Mg2Rh5GeB2 (space group P4/mbm) by PBEsol, Reuss's bound at 300 K => B_R (300 K, PBEsol) 200 GPa
CrSeI (space group F-43m) by DFT-r2SCAN => volume per atom 27.8 Å³ per atom
InPd4RhSe (space group No. 123) by DFT-r2SCAN => volume per atom 16.3 Å³ per atom
Ga4GeS4 (space group No. 9) by DFT-HSE06 => computed E_g (direct) 2.87 eV
K6PdTe2 (space group No. 189) by r²SCAN+rVV10 => computed band gap 1.62 eV
Sr3Ge2C6H3 (space group R3m) by DFT-PBEsol => magnetization M 0.00 μB per atom
GeLi4Ru (space group No. 71) by DFT-r2SCAN => magnetization M 0.00 μB per atom
Mg4V3O10(AsO4) (space group Cm) by DFT-r2SCAN => mass density 3.45 g/cm^3, signed distance to the hull of all other phases (positive above) 7 meV per atom, cohesive energy E_c 5.48 eV atom⁻¹